Calculated properties

r2SCAN gives a (110) film of HgTe (about 7 Å thick, with Se for the outermost Te) an ionization potential of 5.60 eV. In the lab, In2O3 (Ia-3) shows an ionisation energy of 8.15 eV. vdW-DF2 gives In2O3(0 0 1) surface (C2/m) (film 19.8 angstroms in thickness) an ionization potential of 6.75 eV. PBE predicts that the (010) surface of GeSi2N4 (P21/m) (5.9 Å film) has an ionization potential of 6.19 eV. HSE06 predicts that a freestanding sheet of PtSe2 has an ionization potential of 6.21 eV. PBE gives tetragonal AgInS2(1 1 0) surface (film 6.3 angstroms in thickness) an ionization potential of 5.87 eV. HSE06@PBE predicts that the (110) surface of Ga2Al2PN3 (Fmm2) (11.9 Å film) has an ionization potential of 5.10 eV. rVV10 gives a sheet of InGaSe2 (Cm) (3 layers) (remark: doubtful) an ionization potential of 5.32 eV. HSE06 gives the (11-20) surface of Al2PAs (R3m) (5.9 Å film) an ionization potential of 5.91 eV. PBEsol+D3(BJ) predicts that Al2As3In(0 1 0) surface (Imm2) (film 6.2 angstroms in thickness) has an ionization potential of 5.21 eV. HSE03 gives CdS2Zn(11-20) surface (R3m) (film 4.0 angstroms in thickness) an ionization potential of 6.63 eV. PBEsol predicts that the (100) surface of SbVO4 (I-4m2) (3.9 Å film) has an ionization potential of 6.81 eV. PBE predicts that the (010) surface of InGaN2 (Cm) (5.1 Å film) has an ionization potential of 5.31 eV. PBEsol predicts that a (001) film of ZrTiO4 (about 8 Å thick ({001} on the underlying tetragonal axes), with S for the outermost O) has an ionization potential of 6.84 eV. r2SCAN gives MoN2O2Ti(0 0 1) surface (C2/m) (film 12.6 angstroms in thickness) an ionization potential of 6.61 eV. HSE06@PBE gives a freestanding sheet of Ga2SSe (P-3m1) (number of layers: 2) an ionization potential of 6.05 eV. PBEsol gives chalcopyrite AgAlS2(1 1 0) surface (film 4.0 angstroms in thickness) an ionization potential of 6.33 eV. In the lab, InP (F-43m) shows an ionisation energy of 5.7 eV (photoemission threshold). SCAN predicts that wurtzite InP(10-10) surface (film 14.6 angstroms in thickness) has an ionization potential of 5.38 eV. LDA gives GeSeSn4Te4(11-20) surface (R3m) (film 8.8 angstroms in thickness) an ionization potential of 4.94 eV. PBE+D3(BJ) predicts that a sheet of GeAsSe (Pnna) (2 layers) has an ionization potential of 5.57 eV. HSE06@PBE gives a freestanding sheet of MoS6W2 (Cm) (number of layers: 2) (remark: doubtful) an ionization potential of 5.60 eV. HSE06@PBE gives AlAs3Ga2(11-20) surface (P3m1) (film 4.0 angstroms in thickness) an ionization potential of 5.77 eV. LDA predicts that t-HfO2(1 0 0) surface (film 7.2 angstroms in thickness) has an ionization potential of 6.22 eV. PBEsol predicts that Ge5STe4(0 1 0) surface (Cm) (film 6.1 angstroms in thickness) has an ionization potential of 4.77 eV. rev-vdW-DF2 predicts that a freestanding sheet of PbSe (Cmcm) (number of layers: 3) has an ionization potential of 4.63 eV. HSE06@PBE gives Al2AsInP2(0 1 0) surface (Imm2) (film 12.0 angstroms in thickness) an ionization potential of 5.62 eV. rev-vdW-DF2 predicts that a freestanding sheet of In2SeTe (C2/m) (number of layers: 2) has an ionization potential of 5.30 eV. WC gives Hg2MgTe3(1 0 0) surface (I-4m2) (film 4.6 angstroms in thickness) an ionization potential of 5.26 eV. In the lab, S2Sn (P-3m1) shows an ionisation energy of 6.44 eV (single crystal, 300 K, slight surface contamination, possible band bending, XPS). TPSS gives a freestanding sheet of 2H-S2Sn (P-3m1) (number of layers: 3) an ionization potential of 6.74 eV. rev-vdW-DF2 predicts that a freestanding sheet of GeSb2Te4 (R3m) (1-layer) (remark: doubtful) has an ionization potential of 4.74 eV. PBE0@PBE predicts that a freestanding sheet of CdI2-type Cl2Mg (number of layers: 3) has an ionization potential of 9.48 eV. HSE06@PBE gives a freestanding sheet of GeSeSnTe (P21/m) (number of layers: 2) an ionization potential of 4.82 eV. PBE gives the (010) surface of Hg3O2Cl2 (P21/c) (10.6 Å film) (remark: doubtful: the cells may differ in a second way, such as a distortion that only some of them made, so their differences needn't come from the stated change) an ionization potential of 6.88 eV.